Ba₃ZrRu₂O₉ (space group P6₃/mmc, No. 194) / PBEsol+DMFT / maximum PM-phase persistent d-shell moment: 0.979 μB / max. d-shell μ_inst: 1.685 μB
YCoRuGe₂ (space group I4̄m2, No. 119), As atom occupying a Ge lattice site, dopant: As, 25% / PBEsol+DMFT / maximum PM-phase persistent d-shell moment: 0.098 μB / max. d-shell μ_inst: 1.449 μB
HfZr₂Cr₂N₅ (space group C2/m, No. 12), (010) surface plane, d_slab = 8.9 Å / PBEsol+DMFT / maximum PM-phase persistent d-shell moment: 3.537 μB / max. d-shell μ_inst: 3.697 μB
VS₂N₃Br₂ (space group P1̄, No. 2), neutral missing Br atom (1-fold site), 32 atoms per supercell / PBEsol+DMFT / maximum PM-phase persistent d-shell moment: 1.071 μB / max. d-shell μ_inst: 1.847 μB